When Ba3Sc4O9 in R-3, rhombohedral (+1.5% biaxial strain in the (11-20) plane) is calculated with rigid-ion Morse (force field), the elastic strain energy is 5.178 meV atom⁻¹ and the mean in-plane stress (negative in compression) is 3.710 GPa.